Simulation summary

[PBE0] ScAl2N3 (P3m1), uniaxial strain ∥ [0001]: +2%: calculated smallest direct gap = 5.056 eV
[HSE06@PBE] BAlP2 (R3m): calculated smallest direct gap = 2.370 eV
[PBE0] B1 PbSe: calculated smallest direct gap = 1.351 eV; vs experiment: smallest direct gap = 0.29 eV (rocksalt, 300 K)
[hybrid DFT (HSE06)] InAl3As4 (P-43m): calculated smallest direct gap = 2.191 eV